{"formula": "LiBiSiS4", "sg": "P4/nbm", "xc": "r²SCAN+rVV10", "computed band gap [eV]": 1.45}
{"formula": "Cr2SnO4 (chromium tin oxide)", "sg": "R-3m", "xc": "r²SCAN+U", "bulk modulus [GPa]": 32}
{"formula": "Li-Rh compound Li3Rh2", "sg": "P63/mmc", "xc": "r²SCAN", "computed band gap [eV]": 0.00}
{"formula": "PbV4O9 (lead vanadium oxide)", "sg": "P4/n", "xc": "r²SCAN+U", "computed least direct gap [eV]": 2.31}
{"formula": "Cu3Mo3AsS3", "sg": "R-3", "xc": "r²SCAN", "density [g/cm³]": 7.00, "energy above competing phases [meV/atom]": 133, "cohesive energy [eV/atom]": 4.41}
{"formula": "Cs2SnO3 (cesium tin oxide)", "sg": "Cmcm", "xc": "r²SCAN", "volume [Å³ per atom]": 21.4}
{"formula": "Na2N2O3", "sg": "P-1", "case": "gap: HSE06, wavelength: 589, thickness: 500", "xc": "r²SCAN+rVV10", "computed Kane energy of the transition across the least direct gap [eV]": 0.18}
{"formula": "gamma-SeO2", "sg": "Pmc21", "case": "(110) surface", "xc": "r²SCAN+rVV10", "ionization potential [eV]": 7.53}
{"formula": "TiWO5 (titanium tungsten oxide)", "sg": "P4/n", "xc": "r²SCAN+U", "electronic permittivity": 4.81, "lowest optical vibration at Γ [cm⁻¹]": 75, "highest vibration at Γ, with the longitudinal shift [cm⁻¹]": 1021, "lowest polar vibration [cm⁻¹]": 217, "static birefringence": 2.58}
{"formula": "ordered Rb0.5Na0.5N3", "sg": "Pnma", "xc": "r²SCAN+rVV10", "density [g/cm³]": 2.10, "energy above competing phases [meV/atom]": 58, "cohesive energy [eV/atom]": 3.99}
{"formula": "CaLa2CeN4 (calcium lanthanum cerium nitride)", "sg": "C2/m", "case": "temperature: 600, bands: hse06, carriers: electrons, doping: 19", "xc": "strained cells' levels (r²SCAN, without spin-orbit coupling)", "electrons' deformation potential [eV]": 4.3}
{"formula": "Gd3Si2B2", "sg": "Immm", "case": "(010) slab", "xc": "r²SCAN", "work function [eV]": 2.94}